| crystal | space group | system | method | result | observed |
|---|---|---|---|---|---|
| MgSrBaP2 | Cmc21, No. 36 | - | r2SCAN with spin–orbit coupling | undoped conductivity over relaxation time (900 K) 0.0019 ×10¹⁸ per Ω m s | - |
| wurtzite zinc sulfide | - | - | r2SCAN | mean linear thermal expansion at 300 K 7.2 ppm/K; mean linear thermal expansion from 300 to 1000 K 8.1 ppm/K; fully quasi harmonic thermal expansion at 300 K 7.4 ppm/K; mean Gruneisen parameter at 300 K 0.87; thermal pressure at 300 K 1.7 MPa/K; zero point swelling 0.53 % of volume | linear thermal expansion coefficient 6.2 10⁻⁶/K (wurtzite 2H, 298 K, average coefficient); ZnS (phase not stated): Grüneisen parameter 0.63 (298 K) |
| Ca4O3F2 | C2/m, No. 12 | at 600 K | r2SCAN | lattice thermal conductivity (a) 3.3 W/(m K); lattice thermal conductivity (b) 5.1 W/(m K); lattice thermal conductivity (c) 3.4 W/(m K) | - |
| Fe5B3 | I4/mcm, No. 140 | - | r2SCAN | mean phonon frequency (Fe) 247 cm-1; mean phonon frequency (B) 522 cm-1 | - |